Computed values

| compound | symmetry | case | functional | remark | formation energy [eV per atom] |
|---|---|---|---|---|---|
| SrRh2SiAs | I4mm | - | SevenNet-0 (machine-learned potential) | - | -0.89 |
| Zr2TiSe6 | P-31m | - | rVV10 | - | -1.22 |
| Co4CuGa5 | P4/mmm | - | r²SCAN | - | -0.15 |
| Ta7Mo | R-3m | - | PET-OMat-S (machine-learned potential) | - | -0.04 |
| AgBS2 | R3c | - | HSE | doubtful: it includes the strain energy of another functional's geometry | -0.38 |
| TiSbSe4 | C2/m | - | DFT-LDA | doubtful: it includes the strain energy of another functional's geometry | -0.61 |
| MgLaInSiO6 | I-4 | - | WC | - | -2.67 |
| Al5Ga3Ge4O20 | P1 | - | LAK | doubtful: it includes the strain energy of another functional's geometry | -2.54 |
| IrCo2Ni | P-6m2 | - | r²SCAN | - | 0.04 |
| Hf2ZrSe4Te2 | Cm | atomically thin sheet, 1 layer thick | PET-OMAD-S (machine-learned potential) | doubtful: it includes the strain energy of another functional's geometry | -1.14 |
| RuRh3 | I4/mmm | - | r2SCAN+rVV10 | doubtful: it includes the strain energy of another functional's geometry | 0.03 |
| Mg2Pd5Ag5 | C2/m | - | MS-PBEl | doubtful: it includes the strain energy of another functional's geometry | -0.27 |
| SrTl2O2 | R-3m | - | DFT-LDA | doubtful: it includes the strain energy of another functional's geometry | -1.70 |
| Ca3PtAl3Sn2 | P-62m | - | DFT-LDA | doubtful: it includes the strain energy of another functional's geometry | -0.73 |
| TiMn2Sb | Fm-3m | - | vdW-DF2 | doubtful: it includes the strain energy of another functional's geometry | 0.24 |
| TiNb3Mo4 | Pmmm | - | r²SCAN | - | -0.10 |
| ordered AlTe0.25S0.75 | Pm-3m | - | PET-OMat-S (machine-learned potential) | - | -0.34 |
| PbNbF6 | Fm-3m | - | GGA-PBEsol | - | -2.70 |
| ordered CdS0.75Se0.25 | C2/m | - | GGA-PBEsol | - | -0.53 |
| TiCuSn4 | P4/mcc | - | r²SCAN | - | 0.02 |
| CuAgIn4Sb2Se4 | C222 | - | BEEF-vdW | doubtful: it includes the strain energy of another functional's geometry | -0.27 |
| Sr2PdO4 | Pbam | - | OFR2 | doubtful: it includes the strain energy of another functional's geometry | -1.92 |
| ordered CaAl1.5Ga2.5 | C222 | - | MS-PBEl | doubtful: it includes the strain energy of another functional's geometry | -0.35 |
| ZrNiGe | P63mc | - | r2SCAN+rVV10 | - | -0.85 |
| Fe5Mn2Ni5 | C2/m | - | PET-OMat-S (machine-learned potential) | - | 0.00 |
| BaPd2Al | Pmmn | - | PET-MAD-S 1.6 (machine-learned potential) | - | -0.77 |
| PtTeSe4 | C2/m | atomically thin sheet, 1 layer thick | HSE06+D3(BJ) | doubtful: it includes the strain energy of another functional's geometry | 0.07 |
| K4Cu2SbBi | Amm2 | - | GGA-PBEsol | - | -0.25 |
| LaSbO4 | C2/c | - | SevenNet-0 (machine-learned potential) | - | -2.39 |
| Sc3As2S | P-3m1 | - | r2SCAN+D3(BJ) | - | -1.87 |
| PdPtGe | P3m1 | - | GGA-PBEsol | - | -0.43 |
| Y3Rh2NiIn3 | P-62m | - | r2SCAN+rVV10 | doubtful: it includes the strain energy of another functional's geometry | -0.77 |